At the r2SCAN+rVV10 level, a Pt (001)/LaPO4 (010) (monazite structure) stack shows a spacing of 1.95 Å.
According to r2SCAN+rVV10, a Cr (110)/TiO2-terminated SrTiO3 (001) (cubic perovskite structure) stack has a spacing of 1.47 Å.
At the r2SCAN+rVV10 level, Mo(110) on SiO2(001) (α-cristobalite structure) shows a spacing of 1.57 Å.
At the r2SCAN+rVV10 level, NiAl(110) on NbN(110) (rock salt structure) shows a spacing of 1.90 Å.
According to r2SCAN+rVV10, a Sc (0001)/LiF (110) (rock salt structure) stack has a spacing of 2.22 Å.
According to r2SCAN+rVV10, a Pb (111)/NbN (110) (rock salt structure) stack has a spacing of 2.47 Å.
According to r2SCAN+rVV10, a Nb (110)/TiO2-terminated SrTiO3 (001) (cubic perovskite structure) stack has a spacing of 1.14 Å.
According to r2SCAN+rVV10, a Nb (110)/YAlO3 (001) (orthorhombic perovskite structure) stack has a spacing of 1.64 Å.
At the r2SCAN+rVV10 level, an Ag (001)/TiO2 (101) (anatase structure) stack shows a spacing of 2.20 Å.
At the r2SCAN+rVV10 level, a Pt (001)/ThO2 (111) (fluorite structure) stack shows a spacing of 2.03 Å.
According to r2SCAN+rVV10, a Zr (0001)/MgF2 (101) (rutile structure) stack has a spacing of 2.34 Å.
According to r2SCAN+rVV10, Pd(001) on Ca-ended CaSnO3(010) (orthorhombic perovskite structure) has a spacing of 2.31 Å.
According to r2SCAN+rVV10, a Re (0001)/TiC (110) (rock salt structure) stack has a spacing of 1.41 Å.
According to r2SCAN+rVV10, a TiAl (101)/ZrO2 (110) (polar orthorhombic hafnia structure) stack has a spacing of 1.09 Å.
At the r2SCAN+rVV10 level, a Ta (110)/ZrO2 (110) (polar orthorhombic hafnia structure) stack shows a spacing of 1.43 Å.
According to r2SCAN+rVV10, a Cr (110)/TiC (110) (rock salt structure) stack has a spacing of 1.41 Å.
At the r2SCAN+rVV10 level, a RuAl (110)/Sr-terminated SrZrO3 (010) (orthorhombic perovskite structure) stack shows a spacing of 2.40 Å.
According to r2SCAN+rVV10, W(110) on KTaO3(110) (cubic perovskite structure) has a spacing of 1.48 Å.
At the r2SCAN+rVV10 level, a V (110)/TiO2 (110) (brookite structure) stack shows a spacing of 1.09 Å.
According to r2SCAN+rVV10, a V (110)/ZrO2 (100) (polar orthorhombic hafnia structure) stack has a spacing of 1.29 Å.
At the r2SCAN+rVV10 level, Co(0001) on Y2O3(110) (bixbyite structure) shows a spacing of 2.03 Å.
At the r2SCAN+rVV10 level, a Pd (111)/Al2O3 (01−12) (corundum structure) stack shows a spacing of 2.07 Å.
At the r2SCAN+rVV10 level, Ni(001) on SrSnO3(001) (orthorhombic perovskite structure) shows a spacing of 1.02 Å.
At the r2SCAN+rVV10 level, a Hf (0001)/BeO (11−20) (wurtzite structure) stack shows a spacing of 2.11 Å.
At the r2SCAN+rVV10 level, a Sc (0001)/YF3 (010) (β-YF3 structure) stack shows a spacing of 1.14 Å.
According to r2SCAN+rVV10, a Pt (001)/Sr2TiO4 (001) (K2NiF4 structure) stack has a spacing of 2.45 Å.
At the r2SCAN+rVV10 level, a TiN (001)/SiO2 (0001) (quartz structure) stack shows a spacing of 2.95 Å.
At the r2SCAN+rVV10 level, Pt(001) on ZrSiO4(101) (zircon structure) shows a spacing of 2.16 Å.
According to r2SCAN+rVV10, an Au (001)/Sr-terminated SrHfO3 (101) (orthorhombic perovskite structure) stack has a spacing of 2.61 Å.
According to r2SCAN+rVV10, a Ce (001)/LiYF4 (101) (scheelite structure) stack has a spacing of 1.93 Å.
At the r2SCAN+rVV10 level, Ru(0001) on ScPO4(100) (zircon structure) shows a spacing of 2.05 Å.